Calculated properties

a single Al adatom on Cu(100) under 3% of biaxial compression / r2SCAN+rVV10 / shortest distance to an Cu atom at the transition state of the lowest-barrier hop: 2.33 Å / height above the topmost atom of the clean surface at the saddle point of the lowest-barrier hop: 1.92 Å / Bader charge at the transition state of the lowest-barrier hop: 0.82 e / abs(ms) of the adatom from Hirshfeld partitioning, saddle point of the lowest-barrier hop: 0.00 Bohr magnetons